## CdZn2Se3 (Imm2)
DFT (PBEsol) results
volume per atom: 24.1 A^3/atom

## BiWO$_4$ (Pnc2)
PET-OMAD-S (machine-learned potential) results
remark: doubtful: it relaxed to a cell whose proportions differ from the given one's by over 8%
volume per atom: 13.4 A^3/atom

## Sn$_2$Se$_3$ (R-3m)
DFT (LDA) results
K$_0$: 48 GPa

## Al$_4$CdAs$_4$S (R3m)
DFT (r2SCAN) results
softest optical mode frequency at q = 0 (negative if unstable): 41.70 cm^-1
mean high-frequency relative permittivity: 7.671
mean long-wavelength refractive index: 2.770

## Sr$_2$TlKBr$_6$ (R3)
DFT (r2SCAN) results
remark: without LO-TO splitting
top zone-centre optical mode: 148 cm^-1

## Al3B2As5 (Imm2), +3% biaxial strain in the (100) plane
DFT (r2SCAN) results
calculated bandgap: 0.89 eV

## WH (P6$_3$/mmc)
DFT (PBEsol) results
volume per atom: 8.7 A^3/atom

## Cu$_2$SrSi (P6$_3$/mmc)
DFT (PBEsol) results
K$_0$: 70 GPa